Simulation summary

Boltzmann equation in PET-OMat (on a structure that the potential relaxed and DFT didn't) gives AcI3 (P63/m) (temperature: 200) a MLIP-BTE mean free path Λ_50 at 50% thermal conductivity accumulation at 200 K of 12.5 nm.